Simulation summary

| formula | space group | method | remark | formation energy referenced to the P63/mmc phases of BaZnGe and BaMgGe [meV/atom] |
|---|---|---|---|---|
| Ba2MgZnGe2 | C2/m | rev-vdW-DF2 | doubtful: it includes the strain energy of another functional's geometry | 12.32 |